We ran r2SCAN+rVV10 on MoCl5 adsorbed on a full inhibitor layer of phenylphosphonic acid (bound by PhPO3H2 → PC6H6O3* + ½ H2; 2.0 per nm²) on clean molybdenum (110) surface (1.54 nm² surface unit cell) (remark: not checked against measurements; the adsorbed precursor is ionized, so this holds only at about one per cell) and found that its adsorption energy of the intact molecule, negative when bound is -2.85 eV.

When the reaction Ru(chd)(CO)3 → Ru(chd)(CO)2* + CO* (Ru(chd)(CO)3 = tricarbonyl(1,3-cyclohexadiene)ruthenium) at a full inhibitor layer of aniline (bound by aniline → C6H6N* + ½ H2; 4.5 per nm²), less one molecule per cell, on TiN (100), bare (1.78 nm² supercell, gas pressure 10 Pa) is calculated with transition-state theory on optB88-vdW//r2SCAN+rVV10 (remark: not checked against measurements; a higher saddle may lie on the way; no saddle was found; the product can fall back, so it assumes a further step that takes 1 s; the products lie above the transition state; with estimated vibrations), the log10(r_net / s⁻¹) per site at 150 °C, competing reactions neglected is -15.2, the log10(r_net / s⁻¹) per site at 250 °C, competing reactions neglected is -15.2 and the log10(r_net / s⁻¹) per site at 350 °C, competing reactions neglected is -15.2.

When the reaction SiCl4 → SiCl3* + Cl* (opening one of the surface's Si-Ge bonds) on Si0.5Ge0.5(100)-(2×1), with one Cl on each dimer atom (1.22 nm² cell, gas at 10 Pa) is calculated with transition-state theory on optB88-vdW//r2SCAN+rVV10 (remark: r2SCAN+rVV10 missed its lab check on sticking probabilities; one random arrangement of the alloy; the product can fall back, so it assumes a further step that takes 1 s), the log10(r_net / s⁻¹) per site at 150 °C, competing reactions neglected is -29.1, the log10(r_net / s⁻¹) per site at 250 °C, competing reactions neglected is -24.3, the log10(r_net / s⁻¹) per site at 350 °C, competing reactions neglected is -22.4 and the log10(r_net / s⁻¹) per site at 450 °C, competing reactions neglected is -21.1.

We ran transition-state theory on HSE06-D3(BJ)//r2SCAN+rVV10 on the reaction N-H* + HfCp(NMe2)3 → N-Hf(C5H5)(NMe2)2* + HNMe2 (HfCp(NMe2)3 = (cyclopentadienyl)tris(dimethylamido)hafnium) on amorphous Si3N4 film surface with NH2 and NH site densities of 4.3 and 4.3 nm⁻², respectively (1.16 nm² supercell, gas pressure 10 Pa) (remark: r2SCAN+rVV10 missed its lab check on sticking probabilities; a lower, reacted state exists; its edge-sharing tetrahedra may be unusually reactive; one patch of a glass that a learned potential made; the slab has a lower form) and found that its log10(r_net / s⁻¹) per site at 150 °C, competing reactions neglected is 2.8, its log10(r_net / s⁻¹) per site at 250 °C, competing reactions neglected is 1.5, its log10(r_net / s⁻¹) per site at 350 °C, competing reactions neglected is 0.6 and its log10(r_net / s⁻¹) per site at 450 °C, competing reactions neglected is -0.1.

When the reaction Ru(EtCp)2 → C14H17Ru* + H* (by C-H scission; Ru(EtCp)2 = bis(ethylcyclopentadienyl)ruthenium) at a full inhibitor layer of acetic acid (bound by AcOH + OH* → C2H3O2* + H2O; 4.1 per nm²) on a-MoO3 surface (4.1 OH nm⁻²) representing the native oxide of molybdenum (1.46 nm² supercell, gas pressure 10 Pa) is calculated with transition-state theory on r2SCAN+rVV10 (remark: not checked against measurements; a structure isn't fully relaxed; its electronic state is in doubt; one patch of a glass that a learned potential made; other bonds change too; the reference layer relaxed to a lower form; with estimated vibrations), the Arrhenius activation energy E_a with the adsorbed state as initial state, T = 250 °C is 0.48 eV, the lg(A/s⁻¹) for the forward reaction of the adsorbed reactant, T = 250 °C is 12.3, the log10(k/s⁻¹) from the adsorbed state at 250 °C is 7.7 and the log10(r_fwd / s⁻¹) per site at 250 °C, reverse reaction neglected is -0.8.

We ran r2SCAN+rVV10 on the reaction Hf(MeCp)2Me2 → C14H19Hf* + H* (by C-H scission; Hf(MeCp)2Me2 = dimethylbis(methylcyclopentadienyl)hafnium) at a full inhibitor layer of butanethiol (bound by BuSH → C4H9S* + ½ H2; 6.1 per nm²), less one molecule per cell, on clean copper (111) surface (1.48 nm² surface unit cell) (remark: an unconfirmed saddle) and found that its r‡(C–H) for the reacting atoms is 1.99 Å, its r‡(H–Cu) for the reacting atoms is 1.95 Å and its r‡(C–Cu) for the reacting atoms is 3.20 Å.

When the reaction MoOF3* + H2 → MoHOF2* + HF on non-crystalline Ta2O5 with 4.7 OH nm⁻², on which O-H* + MoOF4 → O-MoOF3* + HF has taken place (1.27 nm² supercell, gas pressure 10 Pa) is calculated with transition-state theory on rev-vdW-DF2//r2SCAN+rVV10 (remark: not checked against measurements; an unconfirmed saddle; one patch of a glass that a learned potential made; the precursor's own reaction is doubtful; the slab has a lower form; with estimated vibrations), the Arrhenius activation energy E_a with the adsorbed state as initial state, T = 250 °C is 1.23 eV, the log10(k/s⁻¹) from the adsorbed state at 250 °C is -0.7 and the log10 of the reactive sticking probability at 250 °C is -14.6.

When the reaction O-H* + Ru(tmm)(CO)3 → O-Ru(CO)3(tmm·H)* (Ru(tmm)(CO)3 = tricarbonyl(trimethylenemethane)ruthenium) on monoclinic HfO2(001) after amination to coverages of 3.8 nm⁻² bridging NH2 and 3.8 nm⁻² bridging OH (1.06 nm² surface unit cell) is calculated with ωB97M-V//r2SCAN+rVV10 (remark: r2SCAN+rVV10 missed its lab check on barriers; a lower path may exist; a lower, reacted state exists; crowded by its periodic images; the slab has a lower form), the activation energy from the adsorbed state is 2.77 eV.

We ran transition-state theory on r2SCAN+rVV10 on bis(cyclopentadienyl)cobalt adsorbed on a full inhibitor layer of aniline (bound by aniline → C6H6N* + ½ H2; 1.9 per nm²), less one molecule per cell, on clean ruthenium (0001) surface (1.57 nm² supercell, gas pressure 10 Pa) (remark: not checked against measurements; with estimated vibrations) and found that its common logarithm of the fraction of sites occupied by the intact molecule at equilibrium at 250 °C, disregarding reactions is 0.0.

We ran ωB97M-V//r2SCAN+rVV10 on the reaction Si-H* + HfCp(NMe2)3 → Si-Hf(C5H5)(NMe2)2* + HNMe2 (HfCp(NMe2)3 = (cyclopentadienyl)tris(dimethylamido)hafnium) on (110) face of silicon in which every outermost atom carries one hydrogen atom (1.25 nm² surface unit cell) (remark: r2SCAN+rVV10 missed its lab check on barriers; a higher saddle may lie on the way) and found that its activation energy from the adsorbed state is 0.88 eV and its apparent activation energy relative to the separated reactants is 0.13 eV.

When the reaction MoOCl4 → MoOCl3* + Cl* at a full inhibitor layer of butanethiol (bound by BuSH → C4H9S* + ½ H2; 6.1 per nm²) on clean tungsten (110) surface (1.48 nm² surface unit cell) is calculated with r2SCAN+rVV10 (remark: the inhibitors move aside, over an unknown barrier), the r‡(Mo–Cl) for the reacting atoms is 3.02 Å, the r‡(Mo–W) for the reacting atoms is 2.90 Å and the r‡(Cl–W) for the reacting atoms is 2.55 Å.

When the reaction MoO2(acac)* + H2 → MoHO(OH)(acac)* on a-TiO2 at 4.1 OH nm⁻² with surface-bound O-MoO2(acac)* from the MoO2(acac)2 + O-H* ligand-exchange step with Hacac elimination (1.46 nm² surface unit cell) is calculated with rev-vdW-DF2//r2SCAN+rVV10 (remark: not checked against measurements; one patch of a glass that a learned potential made; the precursor's own reaction is doubtful), the activation energy from the adsorbed state is 1.94 eV, the apparent activation energy relative to the separated reactants is 1.85 eV and the energy change from isolated reactants to adsorbed products, surface annealed is 0.89 eV.